DFT results

Crystal, Space group, System, Theory, "Bond distance r_Ga–N (bond with the largest elongation, ε_tensile = 0%) [angstrom]", "Bond distance r_Ga–N (bond with the largest elongation, ε_tensile = 1%) [angstrom]", "Bond distance r_Ga–N (bond with the largest elongation, ε_tensile = 2.5%) [angstrom]", "Bond distance r_Ga–N (bond with the largest elongation, ε_tensile = 5%) [angstrom]", "Bond distance r_Ga–N (bond with the largest elongation, ε_tensile = 7.5%) [angstrom]", "Bond distance r_Ga–N (bond with the largest elongation, ε_tensile = 10%) [angstrom]"
GaN, "P6_3mc, No. 186", "wurtzite structure, under a constant hydrostatic tension of 2 GPa, in tension along [0001], other stresses relaxed, stress and strain counted from the hydrostatic state", r²SCAN, 1.962, 1.973, 1.992, 2.029, 2.072, 2.130